Calculated properties

hexagonal La2O3 (P-3m1), N on O's site next to N on O's site, charge +1, spin 1/2, on the O site with 6 La at a mean 2.73 Å and the O site with 4 La at a mean 2.39 Å, about Cs symmetry, nucleus: La with 6 O at 2.33 to 2.86 Å and 2 N at 2.50 to 2.94 Å, 2.94 Å from the atom with the most spin by r²SCAN on HSE06 geometries (remark: this charge is never the stable one) → N↑ − N↓ in the atom's Voronoi cell 0.044 electrons
monoclinic ZrO₂, vacancy on the O sublattice paired with Sc replacing Zr, charge 0, spin 1/2, on the O site with 3 Zr at a mean 2.09 Å, about C1 symmetry, nucleus: Sc with 6 O at 2.06 to 2.22 Å, part of the defect, 4.16 Å from the atom with the most spin by PBEsol on HSE06 geometries → N↑ − N↓ in the atom's Voronoi cell 0.131 electrons
4H-SiC, C interstitial paired with Ti replacing Si, 4H polytype, charge -1, spin 1/2, on the quasi-cubic site of Si, about Cs symmetry, nucleus: Ti with 5 C at 1.91 to 2.09 Å, part of the defect, 1.91 Å from the atom with the most spin by r²SCAN on HSE06 geometries → N↑ − N↓ in the atom's Voronoi cell 0.130 electrons
hafnon (HfSiO₄), N replacing O paired with F replacing O, charge -1, spin 1/2, about Cs symmetry, nucleus: Si with 1 N at 1.63 Å, 2 O at 1.65 Å and 1 Si at 2.64 Å, with the most spin by DD-PBE0 on HSE06 geometries (remark: this charge is never the stable one) → N↑ − N↓ in the atom's Voronoi cell 0.405 electrons
HfZrO4 (Pc), La on Hf's site next to a vacancy of O, polar orthorhombic phase, Hf and Zr in alternate (001) planes, charge +2, spin 1/2, on the O site with 2 Hf and 1 Zr at a mean 2.11 Å, about C1 symmetry, nucleus: La with 8 O at 2.28 to 3.24 Å, part of the defect, 4.7 Å from the atom with the most spin by r²SCAN on HSE06 geometries (remark: the defect's images may have set the spin's place) → N↑ − N↓ in the atom's Voronoi cell 0.012 electrons
wurtzite AlN (P63mc), Zr on Al's site next to interstitial H, charge -1, spin 1/2, about Cs symmetry, nucleus: Al with 4 N at 1.83 to 1.91 Å, 5.31 Å from the atom with the most spin by PBEsol on HSE06 geometries → N↑ − N↓ in the atom's Voronoi cell 0.007 electrons
corundum (Al₂O₃), interstitial H paired with Hf replacing Al, charge +1, spin 1/2, about C1 symmetry, nucleus: Hf with 1 H at 1.92 Å and 6 O at 1.99 to 2.11 Å, part of the defect, 1.92 Å from the atom with the most spin by DD-PBE0 on HSE06 geometries (remark: this charge is never the stable one) → N↑ − N↓ in the atom's Voronoi cell 0.074 electrons
baddeleyite-type HfO₂, Y replacing Hf paired with Ti replacing Hf, charge 0, spin 1/2, about C1 symmetry, nucleus: Hf with 7 O at 2.00 to 2.30 Å, 2.17 Å from the atom with the most spin by DD-PBE0 on HSE06 geometries (remark: a lower, rearranged state exists) → N↑ − N↓ in the atom's Voronoi cell -0.013 electrons
zinc-blende GaP, Ti replacing Ga, charge -1, spin 1, about Td symmetry, nucleus: Ga with 4 P at 2.33 to 2.37 Å, 3.87 Å from the atom with the most spin, mean of 12 alike by DD-PBE0 on HSE06 geometries → N↑ − N↓ in the atom's Voronoi cell 0.014 electrons
β-Si₃N₄, Hg replacing Si, charge +1, spin 3/2, about C1 symmetry, nucleus: Si with 4 N at 1.71 to 1.74 Å, 3.66 Å from the atom with the most spin by PBEsol on HSE06 geometries (remark: the ground state is unsure) → N↑ − N↓ in the atom's Voronoi cell 0.007 electrons
zinc-blende SiGe, Au replacing Si, an ordered alloy, charge +1, spin 1, about C1 symmetry, nucleus: Au with 4 Ge at 2.49 to 2.53 Å, part of the defect and with the most spin by DFT-HSE06 (remark: the ground state is unsure) → N↑ − N↓ in the atom's Voronoi cell 0.325 electrons, s-orbital spin population in the atom's PAW sphere -0.006 electrons, PAW-sphere p spin population of the atom 0.141 electrons, N_d↑ − N_d↓ in the atom's PAW sphere 0.070 electrons
Si-I, substitutional S dopant paired with a substitutional N dopant, charge 0, spin 1/2, about C3v symmetry, nucleus: Si with 1 S at 2.31 Å and 3 Si at 2.33 to 2.35 Å, with the most spin, mean of 3 alike by DD-PBE0 on HSE06 geometries (remark: the cell is far too small for this state; sensitive to the k-mesh) → N↑ − N↓ in the atom's Voronoi cell 0.059 electrons
rutile SnO₂, Ca replacing Sn, charge -1, spin 1/2, about Cs symmetry, nucleus: Sn with 6 O at 1.99 to 2.12 Å, 2.12 Å from the atom with the most spin by DD-PBE0 on HSE06 geometries → N↑ − N↓ in the atom's Voronoi cell -0.006 electrons
C (Fd-3m), Be on C's site next to S on C's site, charge -1, spin 1/2, about Cs symmetry, nucleus: C with 4 C at 1.51 to 1.56 Å, 2.96 Å from the atom with the most spin, mean of 2 alike by r²SCAN on HSE06 geometries → N↑ − N↓ in the atom's Voronoi cell 0.008 electrons
α-quartz SiO2 (P3221), B on Si's site next to Hf on Si's site, charge 0, spin 1/2, about C1 symmetry, nucleus: Si with 4 O at 1.60 to 1.62 Å, 3.35 Å from the atom with the most spin by DFT-HSE06 → N↑ − N↓ in the atom's Voronoi cell 0.000 electrons